the gas-phase dissociation SiHCl2Br⁻ → SiHCl2 + Br⁻
functional: ωB97M-V//ωB97X-D3(BJ)
remark: not checked against measurements
energy of dissociation at 0 K: 1.37 eV

gas-phase dissociation SiH2F(NsBu2)⁺ → SiHF(NsBu2)⁺ + H
functional: ωB97M-V//ωB97X-D3(BJ)
remark: not checked against measurements
energy of dissociation at 0 K: 2.08 eV